Calculated properties

With revPBE, we obtain for rhombohedral NiO in R-3m, no. 166 a maximum spin magnetic moment on a single atom of 1.359 μB. In the lab, NiO (R-3m) shows an ordered moment of 2 μB (rhombohedral, for Ni, neutron diffraction).
Calculations on monoclinic AlGa3Sc4N8 in Pm, no. 6 with PET-OMAD-S (machine-learned potential) yield a heat of formation of -1.26 eV per atom.